Calculated properties

Within r2SCAN, KInO2 in P63/mmc is found to have a lowest optical phonon at the zone centre (negative if imaginary) of 54.09 cm⁻¹, a mean electronic relative permittivity of 3.602, a long-wavelength refractive index (mean over directions) of 1.898 and a birefringence (extraordinary less ordinary index) of -0.164.